First-principles data

tungsten aluminium boride MAB phase (relaxed using the r2SCAN functional, c the shortest axis and b the longest) was studied in LAK + Boltzmann transport with a constant mean free path (remark: not checked against measurements), where its transverse orbital magnetoresistance Δρ/ρ at Bλ = 100 T nm (averaged over three axes) equals 2.8 %, its transverse orbital magnetoresistance Δρ/ρ at Bλ = 1000 T nm (averaged over three axes) equals 73 %, its orbital contribution to the longitudinal magnetoresistance at Bλ = 100 T nm, averaged over x, y and z equals 1.3 % and its orbital contribution to the longitudinal magnetoresistance at Bλ = 1000 T nm, averaged over x, y and z equals 23 %. Within PBEsol + Boltzmann transport with a constant mean free path, LaCu4P3 in #129 (cell and coordinates from the r²SCAN meta-GGA) (remark: not checked against measurements) is found to have a transverse orbital magnetoresistance Δρ/ρ at Bλ = 100 T nm (averaged over three axes) of 4.8 %, a transverse orbital magnetoresistance Δρ/ρ at Bλ = 1000 T nm (averaged over three axes) of 77 %, an orbital contribution to the longitudinal magnetoresistance at Bλ = 100 T nm, averaged over x, y and z of 1.1 % and an orbital contribution to the longitudinal magnetoresistance at Bλ = 1000 T nm, averaged over x, y and z of 12 %. Within r²SCAN+SOC + Boltzmann transport with a constant mean free path, Zr2Cu in #139 (cell and coordinates from the r²SCAN meta-GGA) (remark: not checked against measurements; the lattice has imaginary phonons at 295 K in one or more functionals) is found to have a transverse orbital magnetoresistance Δρ/ρ at Bλ = 100 T nm (averaged over three axes) of 1.8 %, a transverse orbital magnetoresistance Δρ/ρ at Bλ = 1000 T nm (averaged over three axes) of 48 %, an orbital contribution to the longitudinal magnetoresistance at Bλ = 100 T nm, averaged over x, y and z of 0.83 % and an orbital contribution to the longitudinal magnetoresistance at Bλ = 1000 T nm, averaged over x, y and z of 16 %. TaSiAs in P4/nmm (r2SCAN structure) was studied in HSE06 + Boltzmann transport with a constant mean free path (remark: not checked against measurements), where its transverse orbital magnetoresistance Δρ/ρ at Bλ = 100 T nm (averaged over three axes) equals 4.4 %, its transverse orbital magnetoresistance Δρ/ρ at Bλ = 1000 T nm (averaged over three axes) equals 110 %, its orbital contribution to the longitudinal magnetoresistance at Bλ = 100 T nm, averaged over x, y and z equals 2.1 % and its orbital contribution to the longitudinal magnetoresistance at Bλ = 1000 T nm, averaged over x, y and z equals 30 %. Within PBEsol + Boltzmann transport with a constant mean free path, LaCuGe2 in #63 (relaxed using the r2SCAN functional, c the shortest axis and b the longest) (remark: not checked against measurements) is found to have a transverse orbital magnetoresistance Δρ/ρ at Bλ = 100 T nm (averaged over three axes) of 4.6 %, a transverse orbital magnetoresistance Δρ/ρ at Bλ = 1000 T nm (averaged over three axes) of 110 %, an orbital contribution to the longitudinal magnetoresistance at Bλ = 100 T nm, averaged over x, y and z of 2.6 % and an orbital contribution to the longitudinal magnetoresistance at Bλ = 1000 T nm, averaged over x, y and z of 42 %. YAgPb in #189 (cell and coordinates from the r²SCAN meta-GGA) was studied in r²SCAN + Boltzmann transport with a constant mean free path (remark: not checked against measurements), where its transverse orbital magnetoresistance Δρ/ρ at Bλ = 100 T nm (averaged over three axes) equals 3.9 %, its transverse orbital magnetoresistance Δρ/ρ at Bλ = 1000 T nm (averaged over three axes) equals 120 %, its orbital contribution to the longitudinal magnetoresistance at Bλ = 100 T nm, averaged over x, y and z equals 1.1 % and its orbital contribution to the longitudinal magnetoresistance at Bλ = 1000 T nm, averaged over x, y and z equals 18 %. TaIr in #51 (relaxed using the r2SCAN functional, b the shortest axis and a the longest) was studied in HSE06 + Boltzmann transport with a constant mean free path (remark: not checked against measurements), where its transverse orbital magnetoresistance Δρ/ρ at Bλ = 100 T nm (averaged over three axes) equals 2.2 %, its transverse orbital magnetoresistance Δρ/ρ at Bλ = 1000 T nm (averaged over three axes) equals 39 %, its orbital contribution to the longitudinal magnetoresistance at Bλ = 100 T nm, averaged over x, y and z equals 0.38 % and its orbital contribution to the longitudinal magnetoresistance at Bλ = 1000 T nm, averaged over x, y and z equals 6.6 %. NbNiB in #63 (relaxed using the r2SCAN functional, c the shortest axis and b the longest) was studied in r²SCAN + Boltzmann transport with a constant mean free path (remark: not checked against measurements), where its transverse orbital magnetoresistance Δρ/ρ at Bλ = 100 T nm (averaged over three axes) equals 1.4 %, its transverse orbital magnetoresistance Δρ/ρ at Bλ = 1000 T nm (averaged over three axes) equals 46 %, its orbital contribution to the longitudinal magnetoresistance at Bλ = 100 T nm, averaged over x, y and z equals 0.55 % and its orbital contribution to the longitudinal magnetoresistance at Bλ = 1000 T nm, averaged over x, y and z equals 11 %. RbIn4 in #139 (cell and coordinates from the r²SCAN meta-GGA) was studied in r²SCAN + Boltzmann transport with a constant mean free path (remark: not checked against measurements), where its transverse orbital magnetoresistance Δρ/ρ at Bλ = 100 T nm (averaged over three axes) equals 3.6 %, its transverse orbital magnetoresistance Δρ/ρ at Bλ = 1000 T nm (averaged over three axes) equals 87 %, its orbital contribution to the longitudinal magnetoresistance at Bλ = 100 T nm, averaged over x, y and z equals 1.3 % and its orbital contribution to the longitudinal magnetoresistance at Bλ = 1000 T nm, averaged over x, y and z equals 19 %. Within LAK + Boltzmann transport with a constant mean free path, Hg3Tl in #221 (cell and coordinates from the r²SCAN meta-GGA) (remark: not checked against measurements) is found to have a transverse orbital magnetoresistance Δρ/ρ at Bλ = 100 T nm (averaged over three axes) of 1.4 %, a transverse orbital magnetoresistance Δρ/ρ at Bλ = 1000 T nm (averaged over three axes) of 26 %, an orbital contribution to the longitudinal magnetoresistance at Bλ = 100 T nm, averaged over x, y and z of 0.98 % and an orbital contribution to the longitudinal magnetoresistance at Bλ = 1000 T nm, averaged over x, y and z of 14 %. Within r²SCAN+SOC + Boltzmann transport with a constant mean free path, Sc2RuSi2 in #12 (relaxed using the r2SCAN functional, b the shortest axis and a the longest) (remark: not checked against measurements) is found to have a transverse orbital magnetoresistance Δρ/ρ at Bλ = 100 T nm (averaged over three axes) of 1.5 %, a transverse orbital magnetoresistance Δρ/ρ at Bλ = 1000 T nm (averaged over three axes) of 52 %, an orbital contribution to the longitudinal magnetoresistance at Bλ = 100 T nm, averaged over x, y and z of 0.77 % and an orbital contribution to the longitudinal magnetoresistance at Bλ = 1000 T nm, averaged over x, y and z of 20 %. Sc2Ir5SiB2 in P4/mbm (r2SCAN structure) was studied in PBEsol + Boltzmann transport with a constant mean free path (remark: not checked against measurements), where its transverse orbital magnetoresistance Δρ/ρ at Bλ = 100 T nm (averaged over three axes) equals 1.7 %, its transverse orbital magnetoresistance Δρ/ρ at Bλ = 1000 T nm (averaged over three axes) equals 41 %, its orbital contribution to the longitudinal magnetoresistance at Bλ = 100 T nm, averaged over x, y and z equals 1.1 % and its orbital contribution to the longitudinal magnetoresistance at Bλ = 1000 T nm, averaged over x, y and z equals 27 %. Within HSE06 + Boltzmann transport with a constant mean free path, SrPt3Al2 in #191 (cell and coordinates from the r²SCAN meta-GGA) (remark: not checked against measurements) is found to have a transverse orbital magnetoresistance Δρ/ρ at Bλ = 100 T nm (averaged over three axes) of 3.0 %, a transverse orbital magnetoresistance Δρ/ρ at Bλ = 1000 T nm (averaged over three axes) of 64 %, an orbital contribution to the longitudinal magnetoresistance at Bλ = 100 T nm, averaged over x, y and z of 1.7 % and an orbital contribution to the longitudinal magnetoresistance at Bλ = 1000 T nm, averaged over x, y and z of 26 %. K4P3 in #63 (r2SCAN-relaxed structure, a < b < c) was studied in LAK + Boltzmann transport with a constant mean free path (remark: not checked against measurements; without dispersion, so weakly bound layers or chains may lie too far apart), where its transverse orbital magnetoresistance Δρ/ρ at Bλ = 100 T nm (averaged over three axes) equals 0.40 %, its transverse orbital magnetoresistance Δρ/ρ at Bλ = 1000 T nm (averaged over three axes) equals 31 %, its orbital contribution to the longitudinal magnetoresistance at Bλ = 100 T nm, averaged over x, y and z equals 0.15 % and its orbital contribution to the longitudinal magnetoresistance at Bλ = 1000 T nm, averaged over x, y and z equals 7.6 %. La2IrIn8 in #123 (cell and coordinates from the r²SCAN meta-GGA) was studied in LAK + Boltzmann transport with a constant mean free path (remark: not checked against measurements), where its transverse orbital magnetoresistance Δρ/ρ at Bλ = 100 T nm (averaged over three axes) equals 3.2 %, its transverse orbital magnetoresistance Δρ/ρ at Bλ = 1000 T nm (averaged over three axes) equals 66 %, its orbital contribution to the longitudinal magnetoresistance at Bλ = 100 T nm, averaged over x, y and z equals 1.8 % and its orbital contribution to the longitudinal magnetoresistance at Bλ = 1000 T nm, averaged over x, y and z equals 23 %. Chevrel phase InMo6Se8 in #148 (cell and coordinates from the r²SCAN meta-GGA) was studied in r²SCAN+SOC + Boltzmann transport with a constant mean free path (remark: not checked against measurements), where its transverse orbital magnetoresistance Δρ/ρ at Bλ = 100 T nm (averaged over three axes) equals 1.5 %, its transverse orbital magnetoresistance Δρ/ρ at Bλ = 1000 T nm (averaged over three axes) equals 51 %, its orbital contribution to the longitudinal magnetoresistance at Bλ = 100 T nm, averaged over x, y and z equals 1.2 % and its orbital contribution to the longitudinal magnetoresistance at Bλ = 1000 T nm, averaged over x, y and z equals 40 %. Within PBEsol + Boltzmann transport with a constant mean free path, TaCoB2 in #62 (after r2SCAN structural relaxation, unit cell with b < a < c) (remark: not checked against measurements) is found to have a transverse orbital magnetoresistance Δρ/ρ at Bλ = 100 T nm (averaged over three axes) of 2.8 %, a transverse orbital magnetoresistance Δρ/ρ at Bλ = 1000 T nm (averaged over three axes) of 83 %, an orbital contribution to the longitudinal magnetoresistance at Bλ = 100 T nm, averaged over x, y and z of 0.87 % and an orbital contribution to the longitudinal magnetoresistance at Bλ = 1000 T nm, averaged over x, y and z of 16 %. Within r²SCAN+SOC + Boltzmann transport with a constant mean free path, LiZrSe2 in #164 (cell and coordinates from the r²SCAN meta-GGA) (remark: not checked against measurements; the lattice has imaginary phonons at 295 K in one or more functionals) is found to have a transverse orbital magnetoresistance Δρ/ρ at Bλ = 100 T nm (averaged over three axes) of 0.34 %, a transverse orbital magnetoresistance Δρ/ρ at Bλ = 1000 T nm (averaged over three axes) of 18 %, an orbital contribution to the longitudinal magnetoresistance at Bλ = 100 T nm, averaged over x, y and z of 0.12 % and an orbital contribution to the longitudinal magnetoresistance at Bλ = 1000 T nm, averaged over x, y and z of 8.7 %. CaPdIn2 in #63 (geometry optimized at the r²SCAN level, axis convention a < c < b) was studied in r²SCAN+SOC + Boltzmann transport with a constant mean free path (remark: not checked against measurements), where its transverse orbital magnetoresistance Δρ/ρ at Bλ = 100 T nm (averaged over three axes) equals 3.4 %, its transverse orbital magnetoresistance Δρ/ρ at Bλ = 1000 T nm (averaged over three axes) equals 78 %, its orbital contribution to the longitudinal magnetoresistance at Bλ = 100 T nm, averaged over x, y and z equals 0.91 % and its orbital contribution to the longitudinal magnetoresistance at Bλ = 1000 T nm, averaged over x, y and z equals 17 %. Zr5Sb3As in P63/mcm (r2SCAN structure) was studied in PBEsol + Boltzmann transport with a constant mean free path (remark: not checked against measurements), where its transverse orbital magnetoresistance Δρ/ρ at Bλ = 100 T nm (averaged over three axes) equals 4.9 %, its transverse orbital magnetoresistance Δρ/ρ at Bλ = 1000 T nm (averaged over three axes) equals 96 %, its orbital contribution to the longitudinal magnetoresistance at Bλ = 100 T nm, averaged over x, y and z equals 2.9 % and its orbital contribution to the longitudinal magnetoresistance at Bλ = 1000 T nm, averaged over x, y and z equals 38 %. SrOs2P2 in #139 (cell and coordinates from the r²SCAN meta-GGA) was studied in PBEsol + Boltzmann transport with a constant mean free path (remark: not checked against measurements), where its transverse orbital magnetoresistance Δρ/ρ at Bλ = 100 T nm (averaged over three axes) equals 0.37 %, its transverse orbital magnetoresistance Δρ/ρ at Bλ = 1000 T nm (averaged over three axes) equals 20 %, its orbital contribution to the longitudinal magnetoresistance at Bλ = 100 T nm, averaged over x, y and z equals 0.052 % and its orbital contribution to the longitudinal magnetoresistance at Bλ = 1000 T nm, averaged over x, y and z equals 1.9 %. Ca2Pd2Cd in #71 (r2SCAN-relaxed structure, a < b < c) was studied in HSE06 + Boltzmann transport with a constant mean free path (remark: not checked against measurements), where its transverse orbital magnetoresistance Δρ/ρ at Bλ = 100 T nm (averaged over three axes) equals 1.4 %, its transverse orbital magnetoresistance Δρ/ρ at Bλ = 1000 T nm (averaged over three axes) equals 33 %, its orbital contribution to the longitudinal magnetoresistance at Bλ = 100 T nm, averaged over x, y and z equals 0.71 % and its orbital contribution to the longitudinal magnetoresistance at Bλ = 1000 T nm, averaged over x, y and z equals 12 %. Within r²SCAN+SOC + Boltzmann transport with a constant mean free path, Ta2OsB2 in P4/mnc (r2SCAN structure) (remark: not checked against measurements) is found to have a transverse orbital magnetoresistance Δρ/ρ at Bλ = 100 T nm (averaged over three axes) of 2.8 %, a transverse orbital magnetoresistance Δρ/ρ at Bλ = 1000 T nm (averaged over three axes) of 80 %, an orbital contribution to the longitudinal magnetoresistance at Bλ = 100 T nm, averaged over x, y and z of 1.1 % and an orbital contribution to the longitudinal magnetoresistance at Bλ = 1000 T nm, averaged over x, y and z of 20 %. NaPd3Si2 in Imm2 (r2SCAN structure, axes c < a < b) was studied in PBEsol + Boltzmann transport with a constant mean free path (remark: not checked against measurements), where its transverse orbital magnetoresistance Δρ/ρ at Bλ = 100 T nm (averaged over three axes) equals 2.0 %, its transverse orbital magnetoresistance Δρ/ρ at Bλ = 1000 T nm (averaged over three axes) equals 58 %, its orbital contribution to the longitudinal magnetoresistance at Bλ = 100 T nm, averaged over x, y and z equals 0.86 % and its orbital contribution to the longitudinal magnetoresistance at Bλ = 1000 T nm, averaged over x, y and z equals 14 %. alpha-molybdenum monoboride (cell and coordinates from the r²SCAN meta-GGA) was studied in r²SCAN+SOC + Boltzmann transport with a constant mean free path (remark: not checked against measurements), where its transverse orbital magnetoresistance Δρ/ρ at Bλ = 100 T nm (averaged over three axes) equals 1.1 %, its transverse orbital magnetoresistance Δρ/ρ at Bλ = 1000 T nm (averaged over three axes) equals 38 %, its orbital contribution to the longitudinal magnetoresistance at Bλ = 100 T nm, averaged over x, y and z equals 0.59 % and its orbital contribution to the longitudinal magnetoresistance at Bλ = 1000 T nm, averaged over x, y and z equals 17 %. Within LAK + Boltzmann transport with a constant mean free path, LuPt2Si in #62 (crystal structure from r²SCAN, lattice constants ordered c < b < a) (remark: not checked against measurements) is found to have a transverse orbital magnetoresistance Δρ/ρ at Bλ = 100 T nm (averaged over three axes) of 1.8 %, a transverse orbital magnetoresistance Δρ/ρ at Bλ = 1000 T nm (averaged over three axes) of 43 %, an orbital contribution to the longitudinal magnetoresistance at Bλ = 100 T nm, averaged over x, y and z of 1.3 % and an orbital contribution to the longitudinal magnetoresistance at Bλ = 1000 T nm, averaged over x, y and z of 34 %. beta-Mn-type Mo3Re2C (cell and coordinates from the r²SCAN meta-GGA) was studied in LAK + Boltzmann transport with a constant mean free path (remark: not checked against measurements), where its transverse orbital magnetoresistance Δρ/ρ at Bλ = 100 T nm (averaged over three axes) equals 4.0 %, its transverse orbital magnetoresistance Δρ/ρ at Bλ = 1000 T nm (averaged over three axes) equals 79 %, its orbital contribution to the longitudinal magnetoresistance at Bλ = 100 T nm, averaged over x, y and z equals 2.7 % and its orbital contribution to the longitudinal magnetoresistance at Bλ = 1000 T nm, averaged over x, y and z equals 35 %. cubic Laves phase Al2Lu (cell and coordinates from the r²SCAN meta-GGA) was studied in PBEsol + Boltzmann transport with a constant mean free path (remark: not checked against measurements), where its transverse orbital magnetoresistance Δρ/ρ at Bλ = 100 T nm (averaged over three axes) equals 1.4 %, its transverse orbital magnetoresistance Δρ/ρ at Bλ = 1000 T nm (averaged over three axes) equals 41 %, its orbital contribution to the longitudinal magnetoresistance at Bλ = 100 T nm, averaged over x, y and z equals 0.99 % and its orbital contribution to the longitudinal magnetoresistance at Bλ = 1000 T nm, averaged over x, y and z equals 24 %. YRh2B2C in #139 (cell and coordinates from the r²SCAN meta-GGA) was studied in r²SCAN + Boltzmann transport with a constant mean free path (remark: not checked against measurements), where its transverse orbital magnetoresistance Δρ/ρ at Bλ = 100 T nm (averaged over three axes) equals 1.0 %, its transverse orbital magnetoresistance Δρ/ρ at Bλ = 1000 T nm (averaged over three axes) equals 24 %, its orbital contribution to the longitudinal magnetoresistance at Bλ = 100 T nm, averaged over x, y and z equals 0.36 % and its orbital contribution to the longitudinal magnetoresistance at Bλ = 1000 T nm, averaged over x, y and z equals 9.0 %. HfCo2Si2 in #139 (cell and coordinates from the r²SCAN meta-GGA) was studied in LAK + Boltzmann transport with a constant mean free path (remark: not checked against measurements), where its transverse orbital magnetoresistance Δρ/ρ at Bλ = 100 T nm (averaged over three axes) equals 0.82 %, its transverse orbital magnetoresistance Δρ/ρ at Bλ = 1000 T nm (averaged over three axes) equals 30 %, its orbital contribution to the longitudinal magnetoresistance at Bλ = 100 T nm, averaged over x, y and z equals 0.35 % and its orbital contribution to the longitudinal magnetoresistance at Bλ = 1000 T nm, averaged over x, y and z equals 9.6 %. Within PBEsol + Boltzmann transport with a constant mean free path, Li2PdSb in #216 (cell and coordinates from the r²SCAN meta-GGA) (remark: not checked against measurements) is found to have a transverse orbital magnetoresistance Δρ/ρ at Bλ = 100 T nm (averaged over three axes) of 0.54 %, a transverse orbital magnetoresistance Δρ/ρ at Bλ = 1000 T nm (averaged over three axes) of 19 %, an orbital contribution to the longitudinal magnetoresistance at Bλ = 100 T nm, averaged over x, y and z of 0.50 % and an orbital contribution to the longitudinal magnetoresistance at Bλ = 1000 T nm, averaged over x, y and z of 16 %. BaCuP in #194 (cell and coordinates from the r²SCAN meta-GGA) was studied in r²SCAN + Boltzmann transport with a constant mean free path (remark: not checked against measurements), where its transverse orbital magnetoresistance Δρ/ρ at Bλ = 100 T nm (averaged over three axes) equals 1.4 %, its transverse orbital magnetoresistance Δρ/ρ at Bλ = 1000 T nm (averaged over three axes) equals 100 %, its orbital contribution to the longitudinal magnetoresistance at Bλ = 100 T nm, averaged over x, y and z equals 0.048 % and its orbital contribution to the longitudinal magnetoresistance at Bλ = 1000 T nm, averaged over x, y and z equals 1.4 %.